Computed values

Within PBEsol, the ledge along [1-12] on the (110)-oriented surface of Rh (Fm-3m) (8-fold coordinated Rh atom (neighbors within 3.20 Å) on the stepped (5 3 -1) surface with 4.4 Å wide terraces and unreconstructed single-layer steps) is found to have a displacement u_⊥ from the bulk lattice site (normal to the vicinal plane, positive outwards) of -0.08 Å, an average relative bond-length change Δd/d_bulk of -1.4 % and a centre of gravity of the occupied d states referenced to the Fermi energy of -2.50 eV. Within r²SCAN, the (10-10) TiB2 surface (P6/mmm) (AlB2-type structure, 15.7 Å slab relaxed in a 1×1 surface cell, cleaved between planes 0.87 Å apart, B-terminated on one side and Ti-terminated on the other, on the Ti-terminated face, for the Ti atom 2.50 Å below the topmost atom) (remark: r2SCAN probably overstates the clean faces' magnetism) is found to have an atomic displacement along the outward surface normal from the bulk-truncated position of 0.01 Å, a lateral displacement relative to the bulk-terminated position of 0.00 Å, a partial charge from Bader analysis of 1.51 e and a nearest Ti–B separation of 2.38 Å. the (110) PbSe surface (Fm-3m) (17.5 Å thick slab, relaxed (1×1) surface cell, cleaved between planes 2.18 Å apart, both surfaces terminated by Pb and Se, Pb atom 0.04 Å below the topmost atom) was studied in r²SCAN, where its atomic displacement along the outward surface normal from the bulk-truncated position equals -0.14 Å, its lateral displacement relative to the bulk-terminated position equals 0.27 Å, its partial charge from Bader analysis equals 0.88 e and its nearest Pb–Se separation equals 2.819 Å. A kink on the close-packed B-type step (triangular microfacet) on the (111) surface of Pt (Fm-3m) (unreconstructed kinked (13 15 7) surface with 8.0 Å terraces and a kink every 9.7 Å, mean over Pt sites with CN = 9 (r_cut = 3.32 Å)) was studied in PBEsol, where its displacement u_⊥ from the bulk lattice site (normal to the vicinal plane, positive outwards) equals 0.01 Å, its average relative bond-length change Δd/d_bulk equals -1.0 % and its centre of gravity of the occupied d states referenced to the Fermi energy equals -2.85 eV. The (101) surface of ZrSi2 (Cmcm) (C49 structure, axes c < a < b, 13.0 Å slab, relaxed in the 1×1 cell, a cut that shares one atomic plane's atoms between the two sides, with Si outermost on one side and Zr and Si on the other, on the side cut with Si outermost, for the Si atom 0.07 Å below the outermost atom) was studied in r²SCAN (remark: may depend on the slab's thickness), where its atomic displacement along the outward surface normal from the bulk-truncated position equals 0.30 Å, its lateral displacement relative to the bulk-terminated position equals 0.29 Å, its partial charge from Bader analysis equals -0.74 e and its nearest-neighbor Si-Si distance equals 2.339 Å. Within PBEsol, a step kink (step edge ∥ [1-11]) on the (110) surface of W (Im-3m) (unreconstructed kinked (15 10 -3) surface with 8.8 Å terraces and a kink every 10.0 Å, mean over W sites with CN = 8 (r_cut = 3.28 Å)) is found to have a displacement u_⊥ from the bulk lattice site (normal to the vicinal plane, positive outwards) of -0.18 Å, an average relative bond-length change Δd/d_bulk of -2.8 % and a centre of gravity of the occupied d states referenced to the Fermi energy of -2.26 eV. Within PBEsol, the step along [010] on the (100) surface of Ni (Fm-3m) (unreconstructed, one layer high, from the vicinal (301) surface with terraces 5.2 Å wide, for the Ni atom with 8 neighbours within 2.94 Å) is found to have a displacement u_⊥ from the bulk lattice site (normal to the vicinal plane, positive outwards) of -0.08 Å, an average relative bond-length change Δd/d_bulk of -1.6 %, a centre of gravity of the occupied d states referenced to the Fermi energy of -1.76 eV and an atomic magnetic moment of 0.72 μ_B. Within r²SCAN, the (111) ZnTe surface (F-43m) (Zn-terminated side, top Te atom, relaxed 21.2 Å slab with a 1×1 surface cell cut through a 2.65 Å interlayer spacing, opposite termination Te) (remark: may depend on the slab's thickness) is found to have an atomic displacement along the outward surface normal from the bulk-truncated position of 0.18 Å, a lateral displacement relative to the bulk-terminated position of 0.04 Å, a partial charge from Bader analysis of -0.54 e and a nearest Te–Zn separation of 2.585 Å.